Simulation summary

tetragonal Ca4MgS5(112) slab (I4/mmm) by r²SCAN -> specific surface energy 0.58 J/m^2
monoclinic NaVCl6 (C2/c) by r²SCAN+rVV10 -> computed E_gap 0.96 eV